Relaxed structures from a DFT study of IrF6 adsorbed on Si-terminated IrSi(011) (axes b < a < c) precovered with 10.2 H per nm²

They can include metastable forms and reference structures, such as a clean host or a free molecule. Learned potentials proposed many of the starting structures, and made any amorphous part.

A slab (F6H16Ir49Si48, net moment 0.9 μB), relaxed in rev-vdW-DF2 with the first 48 atoms held:
119
Lattice="13.176 0 0 -5.5698 11.9409 0 0 0 25" pbc="T T F"
Si 6.923 2.416 6
Si -0.296 2.818 6
Si 2.237 5.401 6
Si 8.194 5.803 6
Si -2.449 8.386 6
Si 3.507 8.788 6
Si 6.04 11.371 6
Si -1.179 11.774 6
Ir 0.398 0.6 6.788
Ir 4.62 2.107 6.788
Ir 8.888 3.585 6.788
Ir -0.066 5.092 6.788
Ir 4.201 6.571 6.788
Ir 8.423 8.078 6.788
Ir -0.485 9.556 6.788
Ir 3.737 11.063 6.788
Ir 6.696 0.194 7.05
Ir 10.963 1.672 7.05
Ir 2.009 3.179 7.05
Ir 6.277 4.657 7.05
Ir -2.677 6.164 7.05
Ir 1.59 7.643 7.05
Ir 5.812 9.15 7.05
Ir -3.096 10.628 7.05
Si 2.703 0.961 7.837
Si 8.66 1.364 7.837
Si 11.193 3.947 7.837
Si 3.973 4.349 7.837
Si 6.506 6.932 7.837
Si -0.713 7.334 7.837
Si 1.82 9.917 7.837
Si 7.777 10.319 7.837
Si 12.434 0.724 8.916
Si 5.215 1.126 8.916
Si 7.747 3.709 8.916
Si 0.528 4.111 8.916
Si 3.061 6.694 8.916
Si 9.018 7.096 8.916
Si -1.625 9.68 8.916
Si 4.331 10.082 8.916
Ir 10.131 0.415 9.704
Ir 1.222 1.894 9.704
Ir 5.444 3.401 9.704
Ir 9.712 4.879 9.704
Ir 0.758 6.386 9.704
Ir 5.025 7.864 9.704
Ir -3.929 9.371 9.704
Ir 0.339 10.849 9.704
Ir 7.491 1.48 9.896
Ir 11.779 2.933 9.902
Ir 2.814 4.455 9.896
Ir -1.874 7.43 9.909
Ir 6.609 10.435 9.894
Ir -2.279 11.889 9.903
Ir 7.108 5.958 9.981
Ir 2.424 8.936 9.985
Si 3.512 2.244 10.639
Si 9.485 2.628 10.636
Si 7.307 8.263 10.639
Si 2.622 11.244 10.636
Si -4.574 11.594 10.642
Si -1.162 5.213 10.671
Si 4.798 5.606 10.669
Si 0.118 8.591 10.662
Si 8.51 4.919 11.84
Si -3.393 8.296 11.849
Si 5.086 11.277 11.848
Si 0.042 1.954 11.86
Si 5.986 2.36 11.866
Si 1.328 5.341 11.852
Si 3.841 7.876 11.88
Si -0.84 10.889 11.863
Ir 6.693 0.154 12.479
Ir 10.915 1.612 12.501
Ir 2.021 3.129 12.461
Ir -2.686 6.101 12.52
Ir 5.817 9.086 12.478
Ir -3.145 10.58 12.49
Ir 4.04 1.155 12.612
Ir 8.304 2.671 12.626
Ir 6.236 4.599 12.571
Ir 7.814 7.068 12.649
Ir 1.546 7.583 12.617
Ir -1.089 8.634 12.632
Ir 3.122 10.043 12.644
Ir 7.4 11.639 12.609
Ir -0.634 4.162 12.682
Ir 3.614 5.636 12.651
Si 10.228 3.833 13.448
Si 8.951 0.469 13.515
Si 1.751 0.867 13.525
Si 4.285 3.407 13.55
Si -0.404 6.433 13.473
Si 8.068 9.451 13.504
Si 5.551 6.806 13.581
Si 0.858 9.815 13.571
H 1.84 3.327 14.038
H 6.467 0.372 14.052
H 11.257 1.512 14.062
H 6.533 4.468 14.138
H -2.883 6.334 14.088
H 5.675 9.264 14.062
H -2.84 10.489 14.061
H 8.097 7.244 14.222
H 1.878 7.456 14.177
H 3.411 10.185 14.221
H 9.042 0.432 15.003
H 1.692 0.929 15.016
F -0.212 3.337 14.976
H 4.338 3.347 15.043
H 8.157 9.411 14.993
H 0.694 9.968 15.047
F 10.206 3.97 15.133
H 5.413 6.951 15.061
F -0.428 6.318 15.158
Ir -1.163 4.534 16.232
F 11.483 3.004 17.204
F 0.436 4.868 17.172
F -2.195 5.737 17.278

A slab (F6H16Ir49Si48, net moment 0.9 μB), relaxed in rev-vdW-DF2 with the first 48 atoms held:
119
Lattice="13.176 0 0 -5.5698 11.9409 0 0 0 25" pbc="T T F"
Si 6.923 2.416 6
Si -0.296 2.818 6
Si 2.237 5.401 6
Si 8.194 5.803 6
Si -2.449 8.386 6
Si 3.507 8.788 6
Si 6.04 11.371 6
Si -1.179 11.774 6
Ir 0.398 0.6 6.788
Ir 4.62 2.107 6.788
Ir 8.888 3.585 6.788
Ir -0.066 5.092 6.788
Ir 4.201 6.571 6.788
Ir 8.423 8.078 6.788
Ir -0.485 9.556 6.788
Ir 3.737 11.063 6.788
Ir 6.696 0.194 7.05
Ir 10.963 1.672 7.05
Ir 2.009 3.179 7.05
Ir 6.277 4.657 7.05
Ir -2.677 6.164 7.05
Ir 1.59 7.643 7.05
Ir 5.812 9.15 7.05
Ir -3.096 10.628 7.05
Si 2.703 0.961 7.837
Si 8.66 1.364 7.837
Si 11.193 3.947 7.837
Si 3.973 4.349 7.837
Si 6.506 6.932 7.837
Si -0.713 7.334 7.837
Si 1.82 9.917 7.837
Si 7.777 10.319 7.837
Si 12.434 0.724 8.916
Si 5.215 1.126 8.916
Si 7.747 3.709 8.916
Si 0.528 4.111 8.916
Si 3.061 6.694 8.916
Si 9.018 7.096 8.916
Si -1.625 9.68 8.916
Si 4.331 10.082 8.916
Ir 10.131 0.415 9.704
Ir 1.222 1.894 9.704
Ir 5.444 3.401 9.704
Ir 9.712 4.879 9.704
Ir 0.758 6.386 9.704
Ir 5.025 7.864 9.704
Ir -3.929 9.371 9.704
Ir 0.339 10.849 9.704
Ir 7.491 1.464 9.903
Ir 11.778 2.935 9.902
Ir 2.808 4.467 9.89
Ir 7.089 5.922 9.907
Ir 2.419 8.911 9.905
Ir 6.619 10.427 9.905
Ir -1.854 7.466 9.987
Ir -2.265 11.92 9.972
Si 3.508 2.286 10.624
Si 9.477 2.631 10.644
Si 4.797 5.622 10.644
Si 0.153 8.616 10.636
Si 2.628 11.207 10.645
Si -1.181 5.215 10.675
Si 7.303 8.216 10.652
Si -4.574 11.586 10.672
Si 5.975 2.316 11.849
Si 8.5 4.94 11.842
Si 1.305 5.333 11.846
Si 0.041 1.948 11.866
Si 3.843 7.923 11.861
Si -3.424 8.319 11.875
Si -0.869 10.852 11.855
Si 5.116 11.321 11.855
Ir 2.021 3.135 12.446
Ir 6.686 0.112 12.493
Ir 10.921 1.652 12.507
Ir 6.216 4.6 12.502
Ir 1.543 7.613 12.521
Ir 5.799 9.115 12.502
Ir 4.006 1.082 12.63
Ir 8.283 2.663 12.631
Ir 3.597 5.671 12.614
Ir -2.736 6.103 12.571
Ir 7.812 7.138 12.635
Ir 3.175 10.137 12.615
Ir -3.171 10.58 12.558
Ir 7.399 11.639 12.641
Ir -0.64 4.176 12.68
Ir -1.151 8.573 12.65
Si 8.979 0.456 13.536
Si 4.253 3.464 13.5
Si 10.201 3.847 13.461
Si -0.43 6.431 13.484
Si 5.538 6.832 13.536
Si 0.912 9.807 13.521
Si 1.738 0.869 13.567
Si 8.06 9.404 13.56
H 1.844 3.323 14.026
H 6.548 0.324 14.072
H 11.247 1.543 14.071
H 6.53 4.506 14.071
H 10.15 6.371 14.122
H 1.851 7.492 14.093
H 5.557 9.337 14.071
H -2.955 10.525 14.139
H 4.3 1.254 14.202
H -1.14 8.937 14.218
H 9.069 0.408 15.028
H 1.615 1.005 15.046
F -0.208 3.33 14.971
H 4.326 3.42 14.989
H 5.456 6.903 15.029
H 0.821 9.877 15.008
F 10.21 3.966 15.148
H 8.125 9.356 15.053
F -0.367 6.301 15.162
Ir -1.144 4.525 16.237
F 11.487 3.001 17.208
F 0.463 4.841 17.173
F -2.155 5.736 17.294

A slab (F6H16Ir49Si48, net moment 0.9 μB), relaxed in rev-vdW-DF2 with the first 48 atoms held:
119
Lattice="13.176 0 0 -5.5698 11.9409 0 0 0 25" pbc="T T F"
Si 6.923 2.416 6
Si -0.296 2.818 6
Si 2.237 5.401 6
Si 8.194 5.803 6
Si -2.449 8.386 6
Si 3.507 8.788 6
Si 6.04 11.371 6
Si -1.179 11.774 6
Ir 0.398 0.6 6.788
Ir 4.62 2.107 6.788
Ir 8.888 3.585 6.788
Ir -0.066 5.092 6.788
Ir 4.201 6.571 6.788
Ir 8.423 8.078 6.788
Ir -0.485 9.556 6.788
Ir 3.737 11.063 6.788
Ir 6.696 0.194 7.05
Ir 10.963 1.672 7.05
Ir 2.009 3.179 7.05
Ir 6.277 4.657 7.05
Ir -2.677 6.164 7.05
Ir 1.59 7.643 7.05
Ir 5.812 9.15 7.05
Ir -3.096 10.628 7.05
Si 2.703 0.961 7.837
Si 8.66 1.364 7.837
Si 11.193 3.947 7.837
Si 3.973 4.349 7.837
Si 6.506 6.932 7.837
Si -0.713 7.334 7.837
Si 1.82 9.917 7.837
Si 7.777 10.319 7.837
Si 12.434 0.724 8.916
Si 5.215 1.126 8.916
Si 7.747 3.709 8.916
Si 0.528 4.111 8.916
Si 3.061 6.694 8.916
Si 9.018 7.096 8.916
Si -1.625 9.68 8.916
Si 4.331 10.082 8.916
Ir 10.131 0.415 9.704
Ir 1.222 1.894 9.704
Ir 5.444 3.401 9.704
Ir 9.712 4.879 9.704
Ir 0.758 6.386 9.704
Ir 5.025 7.864 9.704
Ir -3.929 9.371 9.704
Ir 0.339 10.849 9.704
Ir 7.497 1.464 9.91
Ir 11.777 2.939 9.913
Ir 7.107 5.924 9.895
Ir 2.418 8.904 9.89
Ir 6.614 10.425 9.898
Ir -2.289 11.893 9.905
Ir 2.831 4.487 9.979
Ir -1.853 7.474 9.987
Si 4.838 5.637 10.636
Si 7.311 8.218 10.634
Si 0.15 8.621 10.625
Si 3.491 2.249 10.661
Si 9.483 2.634 10.651
Si -1.198 5.232 10.668
Si 2.636 11.189 10.655
Si -4.585 11.594 10.658
Si -0.901 10.904 11.823
Si 5.12 11.306 11.841
Si 0.028 1.954 11.872
Si 5.964 2.355 11.864
Si 8.54 4.936 11.869
Si 1.254 5.322 11.87
Si 3.822 7.896 11.851
Si -3.41 8.322 11.869
Ir 6.648 0.136 12.508
Ir 10.908 1.641 12.546
Ir 6.231 4.639 12.481
Ir 1.52 7.619 12.477
Ir 5.795 9.087 12.458
Ir -3.171 10.61 12.51
Ir 4.022 1.18 12.633
Ir 8.263 2.666 12.623
Ir 1.968 3.125 12.556
Ir -0.678 4.159 12.644
Ir 3.528 5.599 12.639
Ir -2.714 6.118 12.575
Ir 7.837 7.149 12.613
Ir 7.388 11.627 12.635
Ir -1.147 8.589 12.655
Ir 3.166 10.148 12.661
Si 8.945 0.479 13.445
Si 0.859 9.817 13.395
Si 5.573 6.832 13.507
Si 8.059 9.409 13.536
Si 1.723 0.868 13.557
Si 4.265 3.438 13.562
Si 10.206 3.851 13.563
Si -0.429 6.415 13.58
H 5.616 9.306 14.031
H 6.37 0.413 14.062
H 11.239 1.522 14.111
H 1.736 3.343 14.124
H 6.513 4.53 14.056
H 10.217 6.337 14.14
H 1.762 7.581 14.058
H -2.943 10.559 14.092
H 3.556 5.952 14.209
H -1.172 8.902 14.236
H 1.645 0.911 15.05
H 4.447 3.364 15.042
H 5.505 6.906 14.994
F 3.584 9.315 14.975
H 8.129 9.371 15.029
F 8.944 0.363 15.128
H 10.102 3.897 15.055
H -0.234 6.347 15.058
F 0.821 9.95 15.079
Ir 2.613 10.525 16.201
F 2.06 9.003 17.174
F 4.193 10.866 17.17
F 1.562 11.738 17.218
